PRbSn (P6_3mc, #186) was studied in PBEsol, with the gap widened to HSE06's, where its ε_∞ (scissor-corrected to the HSE06 gap) equals 8.1 and its static dielectric constant ε_0 with a scissor correction to the HSE06 gap equals 11.1. Within r²SCAN, the (10-11) facet of kappa-phase CoMo4Zr9 (treated as non-magnetic) is found to have a work function Φ of 3.71 eV. Within r²SCAN, Mg3O4Zn (Pmn2_1, #31) is found to have an incompressibility of 130 GPa. stannite Ag2CdGeSe4 was studied in r²SCAN+rVV10, where its net magnetic moment μ equals 0.00 μB per atom. Fe5Mn2 (P-1, #2) was studied in r²SCAN+DMFT at 600 K with a fixed double counting, paramagnetic, with an assumed rate for phonons, where its ρ_DMFT(600 K) equals 86 μΩ cm and its S(600 K) from paramagnetic DMFT equals -2 μV/K. Within r²SCAN+rVV10, As2CuGa3Se2 (P-4m2, #115) is found to have a r2SCAN-BTE phonon thermal conductivity at 300 K, maximised over all directions of 13.01 W/m·K. Ca2Al2O5 (Ima2) was studied in Boltzmann equation in r²SCAN, where its ratio of coherence conductivity κ_c to total lattice thermal conductivity κ_L at 300 K (BTE with the r2SCAN functional) equals 16.00 %, its lattice thermal conductivity anisotropy ratio κ_max/κ_min at 300 K (BTE, r2SCAN) equals 1.33, its lattice thermal conductivity along the least conductive direction at 300 K (BTE, r2SCAN) equals 4.67 W/m·K, its mean relative spectral width of the phonon modes at 300 K from Boltzmann transport theory at the r²SCAN level equals 3.30 % and its r2SCAN direction-averaged lattice thermal conductivity κ_L at 300 K equals 5.46 W/m·K. Within HSE, CsS3Ta (P6_3mc, #186) is found to have a computed min. direct gap of 1.06 eV.